Computed values

According to ωB97M-V//ωB97X-D3(BJ), the gas-phase protolysis Cu(acac)2 + (CH3)2NNH2 → Cu(CH3N(CH3)NH)(acac) + Hacac (Hacac: acetylacetone (enol), acac: acetylacetonate) (remark: this method missed its lab check on transition metals' reaction enthalpies) has a heat of reaction ΔH at 298 K of 68.2 kJ mol⁻¹, a ΔrG(100 °C, 1 bar) of 52.4 kJ mol⁻¹, a ΔrG(200 °C, 1 bar) of 48.4 kJ mol⁻¹, a ΔrG(300 °C, 1 bar) of 44.5 kJ mol⁻¹ and a ΔrG(400 °C, 1 bar) of 40.7 kJ mol⁻¹. At the r2SCAN level, sulfur impurity at the CSL Σ5 (210)[001] symmetric tilt boundary in fcc silver (substitutional solute on the Ag sublattice at the boundary plane, 0.75 nm²/solute) (remark: this method missed its lab check) shows a ΔE_seg (bulk Ag substitutional reference, negative = exothermic segregation) of -0.57 eV. At the r²SCAN with semicore states level, an In atom (bonded to 5 O at 2.04 to 2.32 Å) in amorphous In-Ga-Zn-O (In:Ga:Zn = 10:1:1) (pristine, quenched model 6) (remark: such values missed their lab check, which had only other elements; a learned potential made the glass) shows a ¹¹⁵In quadrupolar coupling constant C_Q of -203 MHz. At the HSE06 level, a platinum-for-titanium substitution (PtTi) in tetragonal SrTiO3 (I4/mcm, No. 140) (charge +1, spin 1/2, about C1 symmetry, nucleus: Ti with 6 O at 1.84 to 2.07 Å, 3.98 Å from the atom with the most spin) (remark: not checked against measurements; some of the distortion may be the host's own) shows a CQ(⁴⁷Ti) of 8.02 MHz and an EFG asymmetry parameter η of 0.13. According to ωB97X-D3(BJ), the gas-phase reaction MoCp2 + C6H5OH → MoH(OC6H5)Cp2 (second reactant: a molecular model of a phenolic hydroxyl; surface modeled: an oxidised carbon mask, or a resist) has a r_H–O (broken bond, product geometry) of 2.31 Å, a H-O Mayer BO (cleaved bond, product) of 0.00, a d(Mo–H) of the new bond in the product of 1.65 Å, a product Mayer bond order for the newly created Mo–H bond of 0.82, a d(Mo–O) of the new bond in the product of 2.07 Å and a product Mayer bond order for the newly created Mo–O bond of 0.65. According to r²SCAN+rVV10, a freestanding (001)-oriented monoclinic ZrO2 (P21/c) thin film with a thickness of 6 cation layers (p(2×1), clean surfaces, 2 substitutional Dy at Zr sites with 1 O vacancy per 54 Å² cell, dopants in the surface cation layer) (remark: not checked against measurements) has an E_sol per Dy (bixbyite Dy2O3 → monoclinic ZrO2) of -0.078 eV per Dy and a change in E_vac(dopant side) − E_vac(far side) due to doping of -1.12 eV. According to B3LYP-D4/C-PCM, the second transition state in the aqueous cleavage of the Si-N bond of Si(NH2)(OH)2-N(SiH3)2 (a cluster model of silicon nitride) by F⁻ with NH4⁺ (3 further explicit waters, etchant at 1 mol/L, its parts already together, associative path; at this point: Si-O forms and H transfer) has a Si–N distance to the leaving group of 1.796 Å, a magnitude of the imaginary wavenumber of 66 cm^-1, a forming Si–O bond distance of 2.735 Å and an angle of the bond being formed to the leaving-group bond of 90 deg. According to transition-state theory on r²SCAN+rVV10 with RPBE's prefactor, a single Y adatom on the Ni(111) surface (remark: this method missed its lab check on barriers; only a scale, as the barrier is under 3 kT) has a hopping rate per path in the easiest direction at 25 °C of 1.5e+11 s⁻¹, a hopping rate per path in the easiest direction at 100 °C of 2.3e+11 s⁻¹, a hopping rate per path in the easiest direction at 250 °C of 3.8e+11 s⁻¹ and a hopping rate per path in the easiest direction at 400 °C of 5e+11 s⁻¹. According to r²SCAN with semicore states, an In atom (bonded to 6 O at 2.05 to 2.48 Å) in amorphous In-Ga-Zn-O (In:Ga:Zn = 1:3:2) (pristine, quenched model 8) (remark: such values missed their lab check, which had only other elements; a learned potential made the glass) has a ¹¹⁵In quadrupolar coupling constant C_Q of 266 MHz. At the rev-vdW-DF2 level, CO-precovered Ir(111) (3.9 CO per nm²) with adsorbed CHOH (surface cell area 1.03 nm²) shows a minimum bond length from adsorbed-species carbon to surface iridium of 1.91 Å, an internal C-H bond length of the adsorbate of 1.10 Å, an internal C-O bond length of the adsorbate of 1.31 Å and an internal O-H bond length of the adsorbate of 0.99 Å. At the rev-vdW-DF2 level, the band of the Mo-O stretch of O bonded to Mo (one mode per cell) at the reacting site after the step MoO2Cl* → MoO2* + Cl* (earlier: MoO2Cl2 dissociates at its bond to Cl) on bare anatase TiO2(101) (1.2 nm² cell) (remark: the product may have lower forms) shows an average bond length for the stretching mode of 1.686 Å. According to r2SCAN, an N dangling bond (backed by two Si and one Ga) with O in place of the N near the interface of Si3N4 on the polar faces of Al0.25Ga0.75N (1.3 Å into the amorphous Si3N4 from interface 1, the metal face, (0001), of Al0.25Ga0.75N against Si3N4) (remark: one site in one model; shallow levels aren't counted) has a lowest-energy charge state over the entire Al0.25Ga0.75N bandgap of 0.00 e. According to ωB97M-V//ωB97X-D3(BJ), the gas-phase dissociation TeCl(NiPr2)⁻ → Te(NiPr2) + Cl⁻ (remark: not checked against measurements) has a reaction energy for dissociation at 0 K of 0.64 eV. According to r²SCAN molecular dynamics, the recoil ejection of F from the surface of initially clean Mo(110) surface with F at a coverage of 10.7 × 10¹⁴ cm⁻² (outermost F atom with 2 F-Mo bonds to the surface, 5.576 eV recoil along the outward surface normal, 0.84 nm² cell, 0 K, single trajectory) has a magnetic moment from the spin density inside the F's atomic spheres at a simulation time of 7.44 fs of 0.00 μB, a magnetic moment from the spin density inside the F's atomic spheres at a simulation time of 16.38 fs of 0.00 μB, a magnetic moment from the spin density inside the F's atomic spheres at a simulation time of 25.77 fs of 0.00 μB, a magnetic moment from the spin density inside the F's atomic spheres at a simulation time of 40.13 fs of 0.45 μB and a magnetic moment from the spin density inside the F's atomic spheres at a simulation time of 57.38 fs of 0.56 μB. According to PBEsol ΔSCF on r²SCAN+rVV10 geometries, a surface Si atom (bonded to Si and 4 Ti, and to Ga of the adsorbate; level with the adsorbate-free surface's top heavy atom) beside reacted GaCl3 (split into Ga (on Si) and 3 × Cl (on Ti)) on bare C54-TiSi2(001) (coverage 0.64 per nm²) (remark: its lab check passed, but had no case like this; the thin slab distorts; the surface is metastable, as it has a lower form; other products may be lower) has a Si 2p3/2 core-level binding energy relative to EF (calibrated against one experimental peak) of 99.31 eV and a XPS chemical shift of Si 2p3/2 from the substrate component of 0.15 eV. At the r2SCAN level, substitutional Ni on the Si site at the core of a vacancy-type Frank partial in cubic Si (Fd-3m, No. 227) (Burgers vector 1/3⟨111⟩, line along ⟨110⟩, fault plane (111), core structure: 5/7 ring, with every atom fourfold, one defect per 15.4 Å of line) (remark: this method missed its lab check) shows a dislocation binding energy with the Fermi level at the middle of the band gap, positive if attractive, defect charge -1 in the bulk and 0 at the dislocation core of 1.96 eV, an Eb to the dislocation (q = 0, Eb > 0 attractive) of 1.92 eV and an Eb to the dislocation (q = -1, Eb > 0 attractive) of 1.85 eV.